Q: What does HISS give for a Ge dangling bond (backed by two Ge and one O) with P in place of the Ge near the interface of HfO2 on Ge(001) (0.3 Å from the bottom HfO2/Ge(001) interface (interface 2), on the Ge side) (remark: one site in one model; one charge is only metastable; includes a wider rearrangement of the stack; the same calculation in HSE06 missed its lab check)?
A: The thermodynamic charge-state transition energy (0/-2) from the top of the germanium valence band is 0.95 eV.

Q: What does LAK on r²SCAN geometries give for an In atom (bonded to 5 O at 2.04 to 2.28 Å) in reduced-density amorphous InGaZnO4 (ρ = 5.24 g cm⁻³) (defect-free, melt-quenched sample 2) (remark: such values missed their lab check, which had only other elements; a learned potential made the glass)?
A: The ¹¹⁵In nuclear quadrupole coupling constant (C_Q) is 150 MHz.

Task: estimate the r²SCAN-D4/SMD//B3LYP-D4 result for OH⁻ attack on a Si(OH)3-NHSi(CH3)3 cluster representing SiCN with Si–N bond rupture in aqueous medium (3 additional explicit water molecules, 1 M etchant, associative mechanism) (remark: this method missed its lab check).
Answer: relative Gibbs energy of the post-reaction complex (25 °C, separated reactants as zero) -47.9 kJ mol⁻¹

Q: What does PBEsol + Landauer transport give for C in bcc W (at the Σ7 (321)[-111] STGB) (interstitial occupancy, solute areal density of 2.66×10¹⁴ cm⁻²) (remark: the same calculation in r2SCAN missed its lab check on pure metals' clean boundaries; may not be converged)?
A: The excess specific resistance relative to the clean boundary is 0.18 fΩ m², the resistance-area product is 1.28 fΩ m², the mean electron reflection probability is 54.0 % and the conductance per area from the Landauer formula is 0.4204 ×10¹⁵ S/m².

Q: What does ωB97M-V//ωB97X-D3(BJ) give for the splitting of a free GeFI3 molecule into neutral GeFI2 and I fragments (remark: not checked against measurements)?
A: The D_0 is 2.30 eV.

Task: estimate the DFT-r2SCAN result for an O atom (bonded to 3 In and 1 Ga; 2.76 Å from the defect) at an O vacancy (charge 0; the missing O was bonded to 3 In and 1 Ga; nearest metals Ga at 1.6 Å, In at 1.9 Å, In at 2.4 Å, In at 2.5 Å and In at 3.7 Å) in amorphous indium-gallium oxide (3:1 In:Ga) (remark: not checked against measurements; a learned potential made the glass; with the core hole its sign may differ).
Answer: initial-state contribution to the O 1s binding energy shift from the average over O atoms in the defect-free film 0.20 eV and O 1s binding energy shift without final-state effects, relative to the same atom in the absence of the defect -0.01 eV

Task: estimate the B2GP-PLYP-D3(BJ)//ωB97X-D3(BJ) result for the gas-phase dissociative ionization e⁻ + Mo(EtCp)(CO)(NO) → Mo(EtCp)(CO)⁺ + NO + 2 e⁻ (remark: not checked against measurements).
Answer: thermochemical reaction threshold ΔE(0 K) 10.22 eV

Q: What does DFT-HSE06 give for a P interstitial defect in low quartz (SiO2) (remark: this charge state isn't settled)?
A: The minimum P–O interatomic distance in charge state +3 is 1.52 angstrom, the minimum P–O interatomic distance in charge state +2 is 1.56 angstrom, the minimum P–O interatomic distance in charge state +1 is 1.60 angstrom, the minimum P–O interatomic distance in charge state 0 is 1.65 angstrom, the minimum P–O interatomic distance in charge state -1 is 1.65 angstrom and the minimum P–Si interatomic distance in charge state -3 is 2.29 angstrom.

Task: estimate the PBE0-D3(BJ) on r²SCAN+rVV10 geometries result for one He atom in amorphous Zr2Al2O7 (at one cell's bottleneck, in a ring of 2 Al, 2 Zr and 4 O atoms, centred 1.61 Å from the nearest atom of the undisturbed glass, closest contact He to O 2.04 Å) (remark: not checked against measurements; a learned potential made the glass; bonds of the glass change).
Answer: energy barrier for permeation from the gas phase to the highest saddle point on the most favourable path through the glass 2.03 eV and diffusion energy barrier ΔE_diff (top of the easiest pathway through the glass, with the lowest-energy site as zero) 1.93 eV

Q: What does CCSD(T)//ωB97X-D3(BJ) give for dissociative electron attachment to gas-phase TiCl2(NH2) forming NH2⁻ and TiCl2 (remark: not checked against measurements)?
A: The thermochemical reaction threshold ΔE(0 K) is 3.28 eV.

Q: What does HSE06//r²SCAN+rVV10 give for the removal of one surface atom as SiCl4(g) on Si(111) with a full top-site H termination (one H per top Si atom) after adsorbing 3.5 HCl per nm² (periodic surface cell, 1.15 nm² in area) (remark: not checked against measurements; a rebuilt layer, which a real surface needn't reach; an upper bound)?
A: The lowest removal energy found among the sites, with any ligands supplied by the surface is 2.19 eV.

Task: estimate the HSE06-D3(BJ)//r²SCAN+rVV10 result for the reaction [C6H6N]* + Hf(NMe2)4 → NMe2* + [C6H6N]Hf(NMe2)3* (Hf(NMe2)4 = tetrakis(dimethylamido)hafnium) at a full inhibitor layer of aniline (bound by aniline + OH* → C6H6N* + H2O; 2.3 per nm²) on hydroxylated monoclinic ZrO2(-111) with 4.5 bridging OH nm⁻² (1.33 nm² of surface per supercell) (remark: not checked against measurements; in the adsorbed product the ligand only bridges to the surface).
Answer: final-state energy with products adsorbed, relative to reactants at infinite separation -0.91 eV

Task: estimate the B3LYP-D4/C-PCM result for the first intermediate (INT1) of the SiH2(OH)-SnH3 + HF2⁻ reaction in water (Si–Sn bond cleavage, cluster model of SiGeSn) (3 further explicit waters, etchant at 1 mol/L, direct path with no adduct; at this point: with the bond broken and a new group on the center).
Answer: Si–Sn distance to the leaving group 4.472 angstrom, interatomic distance between Si and F in the new bond 1.635 angstrom and angle between the newly formed bond and the leaving-group bond 169 degrees

Q: What does r²SCAN+rVV10 give for anatase-phase TiO2(101) slab, bare at the start, after O → 2 F replacement at 5.2 O sites per nm² (periodic surface cell, 1.16 nm² in area)?
A: The shift of the vacuum level from the unmodified surface, relative to the potential deep in the slab is 1.90 eV.

Q: What does ωB97M-V//ωB97X-D3(BJ) give for the complex formed by PtCl2(CO)2 and SiH3N(CH3)2 in the gas phase before they exchange ligands to produce Pt(N(CH3)2)Cl(CO)2 and SiH3Cl (2S+1 = 1) (remark: not checked against measurements)?
A: The H − H(separated reactants) at 298 K is -29.5 kJ mol⁻¹.

Q: What does ωB97M-V//ωB97X-D3(BJ) give for the YCl2 + H⁺ dissociation channel of isolated YHCl2⁺ (remark: not checked against measurements)?
A: The reaction energy for dissociation at 0 K is 7.01 eV.

Q: What does DFT-PBEsol give for polar orthorhombic (Pca21) Hf0.5Zr0.5O2 with Ge on 3.12% of the cation sites (stress-free, one quasi-random Zr16Hf15GeO64 cell, uniform polarization reversal with oxygen crossing the cation planes, through Pbcm) (remark: not checked against measurements)?
A: The ΔEsw (switching barrier) is 152.5 meV per formula unit, the ΔE between final and initial polarization states, E_final − E_initial, with dopants kept on their original sites is 0.1 meV per formula unit and the half the switched polarization along c is 71.0 μC cm⁻².

Task: estimate the DFT-r2SCAN result for a Ga atom (bonded to 5 O; 3.03 Å from the defect) at an O vacancy holding one H (charge -1; as H on metal; the missing O was bonded to 1 In and 2 Ga; nearest metals Ga at 1.4 Å, In at 1.9 Å, Ga at 2.1 Å, In at 3.4 Å and Ga at 3.5 Å) in amorphous In-Ga-Zn-O (In:Ga:Zn = 1:4:1) (remark: such values missed their lab check; a learned potential made the glass; metals trap two of the electrons, and in HSE06 such forms are almost never as stable as charge +1).
Answer: gallium-71 quadrupolar coupling C_Q -7.9 MHz and EFG asymmetry parameter η 0.89

Task: estimate the DFT-r2SCAN result for a H interstitial defect paired with Fe substituting for Ga in GaN (charge 0, Cs symmetry, local vibrational mode: the highest of 4, mainly a stretch of N-H).
Answer: 1D anharmonic fundamental frequency along this mode 2986 1/cm, ν_anh(0→2) 5822 1/cm, anharmonically corrected fundamental band position after H-to-D exchange 2206 1/cm, anharmonicity-corrected H/D isotopic wavenumber ratio 1.353 and relative frequency shift due to anharmonicity Δν_anh/ν_harm -5.5 %

Q: What does ωB97M-V//ωB97X-D3(BJ) give for gaseous WH3Cp (remark: a ground state's spin is unsure)?
A: The ground-state spin multiplicity is 3.

Task: estimate the rev-vdW-DF2 result for Ru(10-11) with adsorbed CH2CHCHCH2 (remark: this method missed its lab check).
Answer: binding energy to the surface (negative if bound) -2.75 eV and formation energy (reference species: CH4(g), H2(g)) 2.02 eV

Task: estimate the HISS result for an O vacancy near the interface of SiO2 on polar 4H-SiC surfaces (0.7 Å into the amorphous SiO2 from interface 2, the C face, (000-1), of 4H-SiC against SiO2, at a site bonded to 1 C + 1 Si) (remark: one site in one model; one charge is only metastable; the defect moves or rebonds away from this site; the same calculation in HSE06 missed its lab check).
Answer: E(0/-2) − EV in terms of the 4H-SiC valence band edge 4.00 eV

Task: estimate the rev-vdW-DF2 result for the dissociation of Mo(NH)(CO)4* into Mo(CO)4* and NH* on Mo/N-terminated β-Mo2N(001) (remark: this method missed its lab check).
Answer: forward barrier Ea,fwd, referenced to the adsorbed reactant 0.60 eV

Task: estimate the ωB97M-V//ωB97X-D3(BJ) result for dissociative electron capture by gaseous PClBr2 to give PClBr + Br⁻ (remark: not checked against measurements).
Answer: thermochemical reaction threshold ΔE(0 K) -0.67 eV

Q: What does B2GP-PLYP-D3(BJ)//ωB97X-D3(BJ) give for the gas-phase ion-pair formation e⁻ + InMe3(CO) → InMe2(CO)⁺ + CH3⁻ + e⁻ (remark: not checked against measurements)?
A: The thermochemical reaction threshold ΔE(0 K) is 8.27 eV.

Q: What does r²SCAN-D4/SMD//B3LYP-D4 give for the cleavage of the Si–O bond by HF in water for the Si(OH)3-OSiH3 cluster model of SiO2 (no further explicit waters, etchant at 1 mol/L, an alternative to the lowest path found, associative path) (remark: this method missed its lab check)?
A: The Gibbs free energy barrier at 25 °C (largest rise from the reactants or any preceding minimum) is 89.9 kJ mol⁻¹.

Task: estimate the HSE06 ΔSCF on r²SCAN geometries result for a vacancy of Hf next to a vacancy of O in HfSiO4 in I41/amd (charge -2, atom: O with 1 Si at 1.58 Å and 1 Hf at 2.06 Å, 2.2 Å from the defect) (remark: such values missed their lab check).
Answer: binding-energy shift of the O 1s photoemission peak from its position in the defect-free material -2.01 eV

Task: estimate the binary-encounter-Bethe (BEB) theory on Hartree-Fock orbitals with an ωB97M-V threshold result for gaseous AlCl(NH2)2 (name: diamidochloroaluminium) (remark: not checked against measurements).
Answer: total electron-impact ionization cross section Q_ion(10 eV) 0.0272 Å², total electron-impact ionization cross section Q_ion(12 eV) 0.342 Å², total electron-impact ionization cross section Q_ion(15 eV) 1.54 Å², total electron-impact ionization cross section Q_ion(20 eV) 3.99 Å², total electron-impact ionization cross section Q_ion(30 eV) 7.42 Å² and total electron-impact ionization cross section Q_ion(50 eV) 10.2 Å²

Q: What does LAK on r²SCAN geometries give for a Zn atom (bonded to 5 O; 3.73 Å from the defect) at an O vacancy (charge 0; the missing O was bonded to 2 In, 1 Ga and 1 Zn; nearest metals In at 1.5 Å, In at 1.7 Å, Ga at 2.3 Å, Zn at 2.9 Å and Ga at 3.4 Å) in amorphous In-Ga-Zn-O (In:Ga:Zn = 3:1:2) (remark: such values missed their lab check; a learned potential made the glass; includes a lasting rearrangement of the glass)?
A: The ⁶⁷Zn quadrupolar coupling constant C_Q is 15.1 MHz.

Q: What does PBEsol on rescaled r²SCAN geometries give for H trapped at a vacancy of Ir in IrO2 in P42/mnm (remark: not checked against measurements)?
A: The log10 of the vacancy concentration per host atom required to trap 50% of the H at 100 °C is -25.8, the log10 of the vacancy concentration per host atom required to trap 50% of the H at 400 °C is -14.7 and the log10 of the vacancy concentration per host atom required to trap 50% of the H at 800 °C is -9.5.

Q: What does r²SCAN-D4//ωB97X-D3(BJ) give for the gas-phase dissociative ionization e⁻ + HfCl4(NCMe) → HfCl4 + MeCN⁺ + 2 e⁻ (NCMe: acetonitrile) (remark: not checked against measurements)?
A: The thermochemical reaction threshold ΔE(0 K) is 12.40 eV.

Q: What does transition-state theory on optB88-vdW//r²SCAN+rVV10 give for the reaction Hf(NMe2)4 → HfC8H24N4(H)* (in which the surface's O-H bond parts, with what it took from the surface in brackets; Hf(NMe2)4 = tetrakis(dimethylamido)hafnium) at a full inhibitor layer of butylphosphonic acid (bound by BuPO3H2 + OH* → PC4H10O3* + H2O; 3.3 per nm²), less one molecule per cell, on a-HfO2 with an OH site density of 6.7 sites/nm² (A = 1.19 nm², P = 10 Pa) (remark: not checked against measurements; from a constrained structure, not a true saddle; one patch of a glass that a learned potential made; with estimated vibrations)?
A: The log10 of the forward rate constant from the adsorbed state (s⁻¹) at 250 °C is 8.0.